DFT results

compound	case	theory	remark	q_IAO(Si) in the ground state [e]
Si(001)–SiO₂ interface model 2	Si atom (bonded to 1 O at 1.71 Å and 3 Si at 2.33 to 2.41 Å; 4.4 Å from the defect's centre; 2.7 Å into the Si from the interface) at a regular Si-Si bond with added H (charge +1; 1.9 Å into the Si from the interface) in a stack	HSE06	one small model of the interface	0.55